DFT-r2SCAN run on added sulfur atom in amorphous MoN, mean over cells, at the most stable site (remark: a most stable site has a host atom moved to another place, and a lower one may have been missed; a learned potential made the glass) finished: distance from S to the nearest host atom = 2.34 Å, coordination number of S = 6